Calculated properties

At the band alignment in G0W0 (on r²SCAN's bands) level, the (100) surface of Mg3CdTe4 [P-4m2] (atoms: as cut) shows an IP (G0W0) of 6.20 eV and an electron affinity χ at the G_0W_0 level of 2.81 eV.
At the band alignment in G0W0 (on r²SCAN's bands) level, the (100) surface of MgCdTe2 [P-4m2] shows an IP (G0W0) of 6.80 eV and an electron affinity χ of the lowest-energy surface from G_0W_0 of 3.95 eV.
According to band alignment in G0W0 (on r²SCAN's bands), the (0001) surface of In2SeS [P3m1] (remark: from the mean of two unlike faces) has an IP (G0W0) of 5.84 eV and an electron affinity χ of the lowest-energy surface from G_0W_0 of 4.44 eV.
At the band alignment in G0W0 (on r²SCAN's bands) level, the Bi5 La1 O9 (0 1 0) surface [Cm, monoclinic] (remark: a learned potential puts a cut that couldn't be used 0.21 J/m² lower; the crystal distorts in a learned potential) shows an IP (G0W0) of 5.30 eV, an electron affinity χ at the G_0W_0 level of 3.09 eV, a CBM energy above the H⁺/H₂ redox level at pH 7 (G₀W₀) of 0.94 eV, a hole driving force for water oxidation (G0W0, pH 7) of 0.04 eV and a lesser of the water reduction and oxidation margins at pH 7 from G_0W_0 band edges of the most stable face of 0.04 eV.
At the band alignment in G0W0 (on r²SCAN's bands) level, the Ga2 Hg1 Te2 (0001) surface [R-3m, rhombohedral] shows an IP (G0W0) of 5.50 eV, an electron affinity χ at the G_0W_0 level of 4.34 eV, a G0W0 hole injection barrier from GaAs at the lowest-energy surface of -0.24 eV, a limiting energy barrier from GaAs calculated with one-shot GW of -0.24 eV and a G0W0 conduction band offset relative to GaAs for the most stable surface of -0.17 eV.
At the band alignment in G0W0 (on r²SCAN's bands) level, the Bi1 Li1 S2 (10-14) surface [R-3m, rhombohedral] (atoms: as cut) shows an IP (G0W0) of 5.63 eV and an electron affinity χ at the G_0W_0 level of 3.46 eV.
At the band alignment in G0W0 (on r²SCAN's bands) level, the ordered ZnSe0.875S0.125 (1 1 0) surface [F-43m, cubic] shows an IP (G0W0) of 6.89 eV, an electron affinity χ at the G_0W_0 level of 4.09 eV, a CBM energy above the H⁺/H₂ redox level at pH 7 (G₀W₀) of -0.07 eV, a hole driving force for water oxidation (G0W0, pH 7) of 1.64 eV and a lesser of the water reduction and oxidation margins at pH 7 from G_0W_0 band edges of the most stable face of -0.07 eV.
At the band alignment in G0W0 (on r²SCAN's bands) level, the Al1 C1 N1 Si1 (1 3 0) surface [Pmc2_1, orthorhombic] shows an IP (G0W0) of 5.62 eV and an electron affinity χ at the G_0W_0 level of 2.25 eV.
At the band alignment in G0W0 (on r²SCAN's bands) level, the Be1 Ge1 N2 (0 1 0) surface [Pna2_1, orthorhombic] (atoms: as cut) shows an IP (G0W0) of 7.18 eV and an electron affinity χ at the G_0W_0 level of 1.62 eV.
At the band alignment in G0W0 (on r²SCAN's bands) level, the ordered Ga0.5Al0.5N (10-10) surface [P3m1, trigonal] shows an IP (G0W0) of 7.19 eV and an electron affinity χ of the lowest-energy surface from G_0W_0 of 2.45 eV.
At the band alignment in G0W0 (on r²SCAN's bands) level, the ordered Mg0.5Hg0.5Se (1 1 0) surface [I-42d, tetragonal] shows an IP (G0W0) of 6.95 eV and an electron affinity χ at the G_0W_0 level of 4.93 eV.
At the band alignment in G0W0 (on r²SCAN's bands) level, the Ag1 Ga1 Se5 Zn3 (0 2 1) surface [P1, triclinic] (remark: a learned potential puts a cut that couldn't be used 0.06 J/m² lower) shows an IP (G0W0) of 6.72 eV and an electron affinity χ of the lowest-energy surface from G_0W_0 of 4.49 eV.
According to band alignment in G0W0 (on r²SCAN's bands), the Nd4 O4 S3 (1 0 0) surface [Amm2, orthorhombic] (remark: a learned potential puts a cut that couldn't be used 0.10 J/m² lower; 4f levels left out) has an IP (G0W0) of 6.05 eV, an electron affinity χ at the G_0W_0 level of 2.23 eV, a VBO relative to Si (G_0W_0, lowest-energy facet, positive for a VBM below that of Si) of 0.12 eV, a G₀W₀ limiting barrier height for carriers from silicon of 0.12 eV and a G0W0 electron injection barrier from Si at the most stable facet of 2.39 eV.
At the band alignment in G0W0 (on r²SCAN's bands) level, the (110) surface of BiTa2O6F [Imma] (remark: the crystal distorts in a learned potential) shows an IP (G0W0) of 8.30 eV, an electron affinity χ at the G_0W_0 level of 4.25 eV, a CBM energy above the H⁺/H₂ redox level at pH 7 (G₀W₀) of -0.22 eV, a hole driving force for water oxidation (G0W0, pH 7) of 3.05 eV and a lesser of the water reduction and oxidation margins at pH 7 from G_0W_0 band edges of the most stable face of -0.22 eV.
At the band alignment in G0W0 (on r²SCAN's bands) level, the (110) surface of NaSrSnNbO6 [F-43m] shows an IP (G0W0) of 8.05 eV and an electron affinity χ of the lowest-energy surface from G_0W_0 of 2.49 eV.
At the band alignment in G0W0 (on r²SCAN's bands) level, the P5 Sc1 (1 0 0) surface [P2_1/m, monoclinic] shows an IP (G0W0) of 5.64 eV, an electron affinity χ at the G_0W_0 level of 5.02 eV, a G0W0 hole injection barrier from InP at the lowest-energy surface of -0.34 eV, a limiting energy barrier from InP calculated with one-shot GW of -0.49 eV and a G0W0 conduction band offset relative to InP for the most stable surface of -0.49 eV.
At the band alignment in G0W0 (on r²SCAN's bands) level, the (010) surface of Ag2CdSiS4 [Pc] (atoms: as cut) shows an IP (G0W0) of 6.21 eV and an electron affinity χ at the G_0W_0 level of 3.48 eV.
According to band alignment in G0W0 (on r²SCAN's bands), the (0 1 0) face of perite (PbBiO2Cl) has an IP (G0W0) of 7.55 eV and an electron affinity χ of the lowest-energy surface from G_0W_0 of 4.14 eV.
At the band alignment in G0W0 (on r²SCAN's bands) level, the (20-1) surface of Bi2AsS2 [C2/m] shows an IP (G0W0) of 4.67 eV, an electron affinity χ at the G_0W_0 level of 3.99 eV, a G0W0 hole injection barrier from CdTe at the lowest-energy surface of -1.62 eV, a limiting energy barrier from CdTe calculated with one-shot GW of -1.62 eV and a G0W0 conduction band offset relative to CdTe for the most stable surface of 0.50 eV.
At the band alignment in G0W0 (on r²SCAN's bands) level, the B1 O3 Sb1 Sr3 (10-12) surface [P6_3/mmc, hexagonal] shows an IP (G0W0) of 3.87 eV and an electron affinity χ at the G_0W_0 level of 0.17 eV.
At the band alignment in G0W0 (on r²SCAN's bands) level, the Ca3 O12 Ra1 Ti4 (1 1 0) surface [I4mm, tetragonal] (remark: from the mean of two unlike faces; the crystal distorts in a learned potential) shows an IP (G0W0) of 7.33 eV and an electron affinity χ at the G_0W_0 level of 3.14 eV.
At the band alignment in G0W0 (on r²SCAN's bands) level, the Cd2 O1 S1 (1 0 0) surface [Pna2_1, orthorhombic] shows an IP (G0W0) of 7.23 eV and an electron affinity χ of the lowest-energy surface from G_0W_0 of 5.52 eV.
At the band alignment in G0W0 (on r²SCAN's bands) level, the cristobalite-type boron arsenate (1 0 0) surface shows an IP (G0W0) of 12.19 eV and an electron affinity χ of the lowest-energy surface from G_0W_0 of 3.89 eV.
At the band alignment in G0W0 (on r²SCAN's bands) level, the Ge1 Li2 Te4 Tl2 (0 1 0) surface [Ibam, orthorhombic] (atoms: as cut) shows an IP (G0W0) of 4.48 eV and an electron affinity χ at the G_0W_0 level of 3.26 eV.